First-principles data

We ran r2SCAN+rVV10 on cubic CdSe(110) covered by MoSi2(101) (remark: this method failed a lab check: work of separation) and found that its ideal work of separation is 1.24 J/m2.
We ran r2SCAN+rVV10 on Ti3AlC(100) covered by VB2(10-12) and found that its ideal work of separation is 4.67 J/m2, its closest atomic contact across the interface is 1.62 Å and its work function difference (VB2 minus Ti3AlC) is -0.59 eV.
When a body-centered cubic W(100) contact to Zn3Mo2O9(10-2) is calculated with r2SCAN+rVV10 with HSE06 band edges (remark: this method failed a lab check: a barrier's change between two metals on one substrate), the n-type SBH is 1.05 eV and the p-type SBH is 3.35 eV.
We ran HSE06 + spin-orbit coupling on the CdTe0.9375Se0.0625/Cd0.5Hg0.5Te heterojunction, pseudomorphic on CdTe(001) and found that its Ec(Hg0.5Cd0.5Te) - Ec(CdSe0.0625Te0.9375) is -0.510 eV, its Ev(CdSe0.0625Te0.9375) - Ev(Hg0.5Cd0.5Te) is -0.263 eV, its calculated bandgap of CdTe0.9375Se0.0625 is 1.199 eV and its calculated bandgap of Cd0.5Hg0.5Te is 0.425 eV.
We ran r²SCAN on GdSi on GaP(001) and found that its specific interface energy γi is -0.37 J/m2.
We ran r2SCAN+rVV10 on Pnma TiSi(001) on C2/m Ga2O3(100) (remark: this method failed a lab check: work of separation) and found that its ideal work of separation is 0.95 J/m2.
When the Ta3N5(001)/MoO3(100) interface is calculated with r2SCAN+rVV10 with HSE06 band edges, the Ev(Ta3N5) - Ev(MoO3) is 2.57 eV and the Ec(Ta3N5) - Ec(MoO3) is 1.61 eV.
When hexagonal MoS2(0001) covered by Hf2Si(101) is calculated with r2SCAN+rVV10, the closest atomic contact across the interface is 2.48 Å and the interfacial dipole energy is -1.37 eV.
We ran r2SCAN+rVV10 with HSE06 band edges on the NaBr(100)/cubic GaN(110) interface and found that its Ev(NaBr) - Ev(GaN) is -0.79 eV and its Ec(NaBr) - Ec(GaN) is 1.54 eV.
When P-421c Pd4S(001) on Im-3m Ta(100) is calculated with r2SCAN+rVV10, the ideal work of separation is 5.78 J/m2, the closest atomic contact across the interface is 2.60 Å and the work function difference (Pd4S minus Ta) is 0.87 eV.
We ran r2SCAN+rVV10 on the Ag(001)–B-terminated TiB2(0001) interface and found that its ideal work of separation is 2.87 J/m2, its adhesion energy Wad (capped at twice the metal's surface energy) is 2.59 J/m2, its θc is 0 deg and its interfacial distance is 2.10 Å.
We ran r2SCAN+rVV10 on Ag(111) covered by monoclinic HfZrO4(102) (remark: this method missed its lab check) and found that its out-of-plane high-frequency dielectric constant of the film is 4.87.
We ran r2SCAN+rVV10 on TiCoSb(110) covered by Nb3Te(110) and found that its closest atomic contact across the interface is 2.42 Å and its interfacial dipole energy is -0.29 eV.
We ran HSE on substitutional Pt on the Al site at the Al(001)/Si(001) interface (1.69 × 10¹⁴ atoms per square centimeter) (remark: the contact is strongly strained; an idealized interface; the same calculation in r2SCAN failed its lab check) and found that its E_rel (substitutional, Al atomic layer 2, main interface site = 0) is 0.00 eV and its energy with respect to the main interfacial site when replacing Al in the aluminum interior is 0.39 eV.
We ran r2SCAN+rVV10 on AlGaAs2(112) [zincblende (110)] covered by FePt(001) and found that its closest atomic contact across the interface is 2.39 Å and its interfacial dipole energy is -0.05 eV.
When As in place of Si at the interface of HfSi2(010) on Si(001) (1.69×10¹⁴ per cm²) is calculated with HSE (remark: an idealized interface; the same calculation in r2SCAN failed its lab check), the n-type SBH modulation by the interfacial dopant, relative to the undoped contact is -0.07 eV.
We ran r2SCAN+rVV10 on F-43m CdS(110) on Pca21 HfO2(110) and found that its ideal work of separation is 0.97 J/m2, its closest atomic contact across the interface is 2.17 Å and its interfacial dipole energy is 0.95 eV.
When HfGeO4(001) covered by t-ZrO2(001) is calculated with r2SCAN+rVV10, the ideal work of separation is 2.92 J/m2, the closest atomic contact across the interface is 2.14 Å and the interfacial dipole energy is 0.33 eV.
We ran r2SCAN+rVV10 with HSE06 band edges on the Ag(111)–SrF2(111) interface and found that its n-type SBH is 3.48 eV.
We ran r²SCAN on amorphous Ta0.6Hf0.4O2.3 on monolayer MoS2 (remark: a learned potential made the glass; this method failed its lab check) and found that its density of the insulating layer is 7.550 g/cm³ and its ion-clamped dielectric constant of the insulator is 4.013.
When Al0.8125Ga0.1875As/Al0.4375Ga0.5625As on GaAs(001) is calculated with HSE06 + spin-orbit coupling, the Ec(Al0.4375Ga0.5625As) - Ec(Al0.8125Ga0.1875As) is 0.170 eV, the Ev(Al0.8125Ga0.1875As) - Ev(Al0.4375Ga0.5625As) is -0.222 eV, the calculated bandgap of Al0.8125Ga0.1875As is 1.967 eV and the calculated bandgap of Al0.4375Ga0.5625As is 1.916 eV.
We ran r2SCAN+rVV10 on the 2D heterostructure WSTe/WSSe and found that its interfacial binding energy (Eb) is 18.25 meV Å⁻², its interlayer distance is 3.796 Å and its interface dipole potential step is -0.056 eV.
We ran HSE06 + spin-orbit coupling on the Ge0.96875Si0.03125/Sn0.03125Si0.96875 heterojunction, pseudomorphic on Si0.25Ge0.75(001) and found that its Ec(Si0.96875Sn0.03125) - Ec(Si0.03125Ge0.96875) is -0.664 eV, its Ev(Si0.03125Ge0.96875) - Ev(Si0.96875Sn0.03125) is 0.584 eV, its calculated bandgap of Ge0.96875Si0.03125 is 0.739 eV and its calculated bandgap of Sn0.03125Si0.96875 is 0.659 eV.
When LuSi on c-BN(110) is calculated with r2SCAN with HSE06 band edges (remark: this method failed its lab check), the n-type SBH is 2.96 eV and the p-type SBH is 2.82 eV.
We ran r2SCAN+rVV10 on MgBr2(0001) covered by Ta3B2(110) and found that its closest atomic contact across the interface is 3.19 Å and its interfacial dipole energy is 0.86 eV.
When Pnma NaMgF3(010) on Aem2 Bi2TeO5(100) is calculated with r2SCAN+rVV10 with HSE06 band edges, the Ev(NaMgF3) - Ev(Bi2TeO5) is -3.11 eV and the Ec(NaMgF3) - Ec(Bi2TeO5) is 3.41 eV.
We ran r²SCAN on Ni3W on amorphous SiO2 (remark: a learned potential made the glass) and found that its effective work function is 4.273 eV, its electrode work function (WF) after interface cleavage is 4.523 eV and its unrelaxed work of separation is 0.565 J/m2.
We ran HSE06 + spin-orbit coupling on In0.5Ga0.5P/In0.375Ga0.625As on In0.375Ga0.625As(110) and found that its Ec(In0.375Ga0.625As) - Ec(In0.5Ga0.5P) is -0.327 eV, its Ev(In0.5Ga0.5P) - Ev(In0.375Ga0.625As) is -0.370 eV, its calculated bandgap of In0.5Ga0.5P is 1.448 eV and its calculated bandgap of In0.375Ga0.625As is 0.751 eV.
We ran r2SCAN+rVV10 with HSE06 band edges on a PrMg(100) contact to Cu2S(101) (remark: this method failed a lab check: a barrier's change between two metals on one substrate; 4f levels left out) and found that its n-type SBH is 0.46 eV and its p-type SBH is 0.86 eV.
When Sr3Ti2O7(001) covered by TaSi2(10-10) is calculated with r2SCAN+rVV10 (remark: this method failed a lab check: work of separation), the ideal work of separation is 1.78 J/m2.
We ran r2SCAN+rVV10 with HSE06 band edges on a MoGe2(100) contact to hexagonal CdS(10-10) (remark: this method failed a lab check: a barrier's change between two metals on one substrate) and found that its n-type SBH is 0.19 eV and its p-type SBH is 2.00 eV.
When Pt(100) covered by BeO(10-10) is calculated with r2SCAN+rVV10 (remark: this method missed its lab check), the zero-frequency relative permittivity of the film's bulk crystal in the out-of-plane direction is 6.71 and the bulk electronic dielectric constant of the film material normal to the interface is 2.95.